rev-vdW-DF2//r2SCAN+rVV10 run on amorphous HfO2 surface bearing 6.7 OH groups per nm², reaction O-H* + HfCp(NMe2)3 → O-Hf(C5H5)(NMe2)2* + HNMe2 (HfCp(NMe2)3 = (cyclopentadienyl)tris(dimethylamido)hafnium) at a full inhibitor layer of CF3COOH (bound by CF3COOH + OH* → C2O2F3* + H2O; 4.2 per nm²), 1.19 nm² supercell (remark: not checked against measurements; an unconfirmed saddle; one patch of a glass that a learned potential made) finished: transition-state energy (relative to the separated reactants) = 0.98 eV, activation barrier (from the adsorbed state) = 1.53 eV, shift of the transition-state energy by the inhibitor (inhibited less uninhibited surface, each at its best site) = 2.38 eV
LDA run on perovskite (SrTiO3)_4 containing 3 substitutional Ba at Sr positions, lowest arrangement found, (111) film at +2% biaxial strain, space group Pm, pseudocubic axes a ≤ b ≤ c (remark: the same calculation in r2SCAN+rVV10 missed its lab check; for one orientation of the dopants; the cell is polar, so this may be a frozen ferroelectric's response; r2SCAN+rVV10 missed a lab check of how strain shifts anatase's soft mode; omits the quantum motion that keeps real SrTiO3 non-polar) finished: soft-mode frequency along a = 155 cm-1, soft-mode frequency along b = 81 cm-1, soft-mode frequency along c = 81 cm-1, soft-mode share of the ionic permittivity along a = 0.15, soft-mode share of the ionic permittivity along b = 0.12, soft-mode share of the ionic permittivity along c = 0.12
binary-encounter-Bethe (BEB) theory on Hartree-Fock orbitals with an ωB97M-V threshold run on gaseous GeH3(NEtMe), name: (ethylmethylamino)germane (remark: not checked against measurements) finished: total electron-impact ionization cross section at 70 eV = 14.8 Å², total electron-impact ionization cross section at 100 eV = 14.3 Å², total electron-impact ionization cross section at 200 eV = 11.2 Å², total electron-impact ionization cross section at 500 eV = 6.45 Å², total electron-impact ionization cross section at 1000 eV = 3.89 Å²
r2SCAN with HSE06 band edges run on B3 aluminum phosphide, point defect As_{P} finished: only stable charge = 0.00 e